{"formula": "splitting of Co(CO)3* into Co(CO)2* and CO* on the silicon-terminated (111) face of CoSi2 already carrying 2.7 adsorbed cobalt atoms per square nanometer", "case": "supercell area of 1.12 nm²", "xc": "r²SCAN+rVV10//rev-vdW-DF2", "remark": "the same calculation in rev-vdW-DF2 missed its lab check on clean surfaces' barriers; may include the slab's own magnetism; the program warned about an electronic state", "reverse activation barrier from the separately adsorbed products [eV]": 0.25}
{"formula": "Ir(CH2CHCH2)(CO)3* → Ir(CH2CHCH2)(CO)2* + CO* on NH/Ir(111) (NH precoverage = 5.6 nm⁻²)", "case": "supercell area of 1.61 nm²", "xc": "harmonic transition-state theory on r²SCAN+rVV10//rev-vdW-DF2", "remark": "the same calculation in rev-vdW-DF2 missed its lab check on clean surfaces' barriers; the layer has a lower arrangement that the search missed; the layer rearranges into a higher form than its reference, and a lower one may exist; the search may have missed a lower arrangement of the layer; may be too fast, as any rise to the separated fragments isn't counted", "log10 of the reaction probability per collision from the gas (300 °C, if the layer doesn't block it)": 0.0}
{"formula": "gas-phase protolysis TiCpCl2F + HF → TiCpClF2 + HCl", "xc": "r²SCAN-D4//ωB97X-D3(BJ)", "remark": "the same calculation in ωB97M-V missed its lab check on activation energies", "activation enthalpy at 298 K (from separated reactants, singlet path) [kJ/mol]": 9.2}
{"formula": "OsAl", "sg": "Pm-3m, cubic", "case": "suspended 1.47 nm diameter [100]-oriented nanowire, 38 atoms/cell, cell formula Al19Os19", "xc": "RPBE on rescaled r²SCAN geometries", "remark": "functionals differ widely on its moments", "density of states at the Fermi level [states/(eV atom)]": 0.870}
{"formula": "hexagonal La2O3", "case": "complex formed by Hf incorporated on the La sublattice and Sr incorporated on the La sublattice, charge +1, spin 1/2, about C1 symmetry, nucleus: La with 7 O at 2.34 to 2.80 Å, 2.8 Å from the atom with the most spin", "xc": "r²SCAN on HSE06 geometries", "remark": "a lower, rearranged state exists", "net spin on the atom (in its Voronoi cell) [electrons]": -0.007}
{"formula": "monoclinic HfO2", "sg": "P2_1/c, monoclinic", "case": "complex formed by F incorporated on the O sublattice and Lu incorporated on the Hf sublattice, charge +1, spin 1/2, on the O site with 3 Hf at a mean 2.08 Å, about C1 symmetry, nucleus: Hf with 7 O at 2.04 to 2.24 Å, 2.15 Å from the atom with the most spin", "xc": "r²SCAN on HSE06 geometries", "net spin on the atom (in its Voronoi cell) [electrons]": -0.012}
{"formula": "Br-doped 2H-MoSe2 (P63/mmc) with 2.08% of Se sites substituted (6.7×10²⁰ cm⁻³)", "case": "bulk layered structure, superlattice of neutral dopant atoms, dopant-free r2SCAN+rVV10 cell parameters", "xc": "r²SCAN+rVV10", "remark": "not checked against measurements; rough, as the carriers share unlike valleys", "mean linear lattice strain if the cell were freed [%]": -0.035, "lattice strain along c if the cell were freed [%]": -0.077, "lattice strain perpendicular to c if the cell were freed [%]": -0.013, "linear lattice strain per dopant density [Å³]": -0.52, "calculated change in the band gap from the dopants' lattice strain alone [eV]": -0.004}
{"formula": "the reaction NiCl2* + Al* → AlCl* + NiCl* on Al/Ni-terminated NiAl(110) precovered with 12.8 Al per nm²", "case": "0.94 nm² cell", "xc": "rev-vdW-DF2", "remark": "this method missed its lab check on clean surfaces' barriers; it may split as it lands; the surface itself rearranges; the barrier may be too low, as DFT didn't follow the whole path; a lower minimum lies just before the saddle; DFT didn't follow the whole path; the top lies below the separated reactants or products", "activation barrier from the separately adsorbed reactants [eV]": -0.12}